Computed values

Q: What does r2SCAN + harmonic transition-state theory give for P migration by the interstitial mechanism in CoSi2 [Fm-3m] (at rest P takes a site of Co and pushes that atom out, under 1 bar each of PH3 and H2, as if the solution stayed dilute and no compound formed) (remark: not checked against measurements; reaching this path from the most stable site may cost more)?
A: The log10 of the permeability in atoms/(m s) (100 °C) is -29.8, the log10 of the permeability in atoms/(m s) (400 °C) is -6.1 and the log10 of the permeability in atoms/(m s) (800 °C) is 5.1.

Q: What does DD-r2SCAN give for Nb on Zr's site in monoclinic ZrO2 [P21/c] (net spin 0 μB at charge +1 and 1 μB at charge 0) (remark: the host also self-traps holes; such values missed their lab check)?
A: The emission width at 0 K (hole capture at charge 0) is 0.58 eV.

Q: What does HSE06 hybrid DFT give for N at the S position (N$_{\mathrm{S}}$) in molybdenite (MoS$_{2}$) [#194] (net spin 1 μB at charge 0 and 0 μB at charge -1) (remark: such values missed their lab check)?
A: The relaxation energy (charge 0, from the geometry of charge -1) is 0.03 eV, the Huang Rhys factor (charge 0, from the geometry of charge -1) is 0.94, the effective phonon energy (charge 0, along the 0/-1 configuration coordinate) is 29 meV, the relaxation energy (charge -1, from the geometry of charge 0) is 0.03 eV, the Huang Rhys factor (charge -1, from the geometry of charge 0) is 1.0 and the effective phonon energy (charge -1, along the 0/-1 configuration coordinate) is 31 meV.

Task: estimate the HSE06 hybrid DFT result for La at the Hf position (La$_{\mathrm{Hf}}$) in zircon-type HfSiO$_{4}$ (charge 0, spin 1/2, about C1 symmetry, nucleus: Si with 4 O at 1.59 to 1.65 Å, 1.65 Å from the atom with the most spin) (remark: the defect's images may have set the spin's place).
Answer: net spin on the atom (in its Voronoi cell) -0.008 electrons, net s spin on the atom (in its PAW sphere) -0.003 electrons and net p spin on the atom (in its PAW sphere) -0.007 electrons

Task: estimate the HSE06//r2SCAN+rVV10 result for the reaction 1/2 O2(g) → O(surface) on O/H:Ge(100)-(2×1) (one H on every dimer atom, 18.8 O nm⁻²) (1.28 nm² cell) (remark: r2SCAN+rVV10 missed its lab check on metals; a rebuilt layer, which a real surface needn't reach).
Answer: mean reaction energy (from zero up to this coverage) -2.58 eV and mean reaction energy (from 12.5 per nm² up to this coverage) -2.49 eV

Task: estimate the harmonic transition-state theory on RPBE//rev-vdW-DF2 result for the reaction MeCpH* → (MeCp)* + H* on the Rh(100) surface (MeCpH: 1-methylcyclopentadiene).
Answer: log10 of the forward rate constant in s⁻¹ (200 °C) 11.2, log10 of the forward rate constant in s⁻¹ (300 °C) 11.5, log10 of the forward rate constant in s⁻¹ (400 °C) 11.7, log10 of the backward rate constant in s⁻¹ (300 °C, per site at unit coverages) 4.4 and log10 of the reaction probability per collision from the gas (300 °C) 0.0

Task: estimate the PBEsol ΔSCF on r2SCAN+rVV10 geometries result for a C atom (in a molecule with no bond to the surface; bonded to O and 2 C; one of 2 alike) of intact adsorbed 2,2,6,6-tetramethyl-3,5-heptanedione (enol) on hydroxyl-covered (0001) face of alpha-Al$_{2}$O$_{3}$ bearing 15.3 bridged OH groups per square nanometre (coverage 0.73 per nm²) (remark: its lab check passed, but had no case like this; less sure, as electrons probably drifted into a level that the hole pulls down).
Answer: core-level C 1s binding energy (from the vacuum level of the adsorbate-free surface, calibrated to one measured line) 291.84 eV

Q: What does r2SCAN+rVV10 give for Sr$_{5}$Ti$_{4}$O$_{13}$ in the Ruddlesden-Popper structure with lanthanum on strontium sites and scandium on titanium sites (2 La and 2 Sc in 2 formula units) (lowest arrangement found, stress-free, space group P-1, the ideal Ruddlesden-Popper cell's axes a ≤ b) (remark: not checked against measurements)?
A: The lattice constant a is 3.914 Å, the lattice constant b is 3.919 Å, the lattice constant c is 36.340 Å, the volume per formula unit is 278.68 Å³, the mean bond angle at the anions that join octahedra is 167.5 degrees and the largest deviation of a cell angle from 90° is 0.2 degrees.

Q: What does transition-state theory with Eckart tunneling on ωB97M-V//ωB97X-D3(BJ) give for the gas-phase ligand exchange Co(CH2CHCH2)(CO)3 + SiH2I2 → CoI(CO)3 + SiH2ICH2CHCH2 (remark: not checked against measurements; needs a change of spin, so may be far slower; another path, which needs no crossing of spins, may set the rate)?
A: The log10 of the rate constant in cm³ molecule⁻¹ s⁻¹ (100 °C, triplet path, high-pressure limit) is -28.6, the log10 of the rate constant in cm³ molecule⁻¹ s⁻¹ (200 °C, triplet path, high-pressure limit) is -25.5, the log10 of the rate constant in cm³ molecule⁻¹ s⁻¹ (300 °C, triplet path, high-pressure limit) is -23.5 and the log10 of the rate constant in cm³ molecule⁻¹ s⁻¹ (400 °C, triplet path, high-pressure limit) is -22.0.

Q: What does HISS + transition-state theory with a kT/h prefactor give for a Si dangling bond (backed by two Si and one Ge) near the interface of SiO2 on Si0.5Ge0.5(001) strained to Si (0.8 Å into the Si0.5Ge0.5 from interface 2, total charge +1, reaction: Si-H + H in a bond of the channel → bare Si + H2) (remark: one path at one site in one model; the H2 is bound to the site; the same calculation in HSE06 missed its lab check)?
A: The log10 of the zero-point-corrected reverse rate per second (at 125 °C) is 8.2 and the log10 of the zero-point-corrected reverse rate per second (at 400 °C) is 10.4.

Task: estimate the DFT (PBEsol) result for the band of the Si-H stretch of SiH2 bonded to Ge and Si (2 modes per cell) at the reacting site after the step Si2H6(g) → Si2H5* + H* (at two bonded surface atoms (bare Si and bare Ge)) on otherwise H-passivated (110) surface of Si (1.3 nm² cell) (remark: not checked against measurements; the product may have lower forms; rough, from few k-points).
Answer: infrared intensity (per cell, summed over both in-plane directions) 140 km/mol

Q: What does r2SCAN meta-GGA give for a free-standing [110] NW (diameter 1.57 nm) of TaP [#109] (58 atoms per repeat, as Ta29P29, 300 K, current along the wire) (remark: not checked against measurements; partly reconstructed from the ideal cut; magnetic here, unlike the bulk, perhaps spuriously; another spin state competes)?
A: The ballistic conductance is 4.83 G₀, the ballistic conductance per cross-sectional area is 0.193 ×10¹⁵ S/m², the ratio to the bulk's ballistic conductance per area is 3.57, the ratio to the bulk's conductivity (at the same constant relaxation time) is 1.34 and the share of the ballistic conductance in the majority spin channel is 49 %.

Task: estimate the r2SCAN+rVV10 result for ZnEt2 adsorbed on bare monoclinic WO3(001) (coverage 0.92 per nm², intact) (remark: the gap nearly closes, so it's sensitive to the cell and method; at best metastable, as a reacted form is lower in r2SCAN+rVV10).
Answer: deformation energy of the surface 0.12 eV, deformation energy of the adsorbate 0.08 eV, interaction energy of the deformed adsorbate and surface -1.26 eV and nonlocal dispersion term of the adsorption energy -0.51 eV

Q: What does r2SCAN ΔSCF on r2SCAN+rVV10 geometries give for a surface Ga atom (bonded to 4 O; level with the adsorbate-free surface's top heavy atom; one of 2 alike) beside intact adsorbed HCOOH on bare (010) face of beta-Ga$_{2}$O$_{3}$ (coverage 0.73 per nm²) (remark: its lab check passed, but had no case like this; the surface is metastable, as it has a lower form; its calibration, in a metal, may not carry over; at best metastable, as a reacted form is lower; a bond of the surface opens)?
A: The core-level Ga 2p3/2 binding energy (from the vacuum level of the adsorbate-free surface, calibrated to one measured line) is 1123.18 eV.

Task: estimate the harmonic transition-state theory on rev-vdW-DF2 result for the dissociation of adsorbed CH$_{3}$CH$_{2}$OH into adsorbed CH$_{3}$CH$_{2}$O and H on CO-precovered Ru(0001) (9.8 CO per nm²) (1.02 nm² cell) (remark: this method missed its lab check on clean surfaces' barriers; the barrier may be too high, as the path starts above the reactants' lowest state).
Answer: log10 of the forward rate constant in s⁻¹ (200 °C) 3.7, log10 of the forward rate constant in s⁻¹ (300 °C) 5.4, log10 of the forward rate constant in s⁻¹ (400 °C) 6.5 and log10 of the backward rate constant in s⁻¹ (300 °C, per site at unit coverages) 1.5

Task: estimate the HSE06//r2SCAN+rVV10 result for a single Si adatom on monolayer 1T-PtSe2 (remark: the same calculation in r2SCAN+rVV10 missed its lab check on barriers; the adatom is metastable, as it's lower once it enters or rearranges the surface; it may sink or react before it hops).
Answer: hopping diffusion barrier in the easiest direction 1.101 eV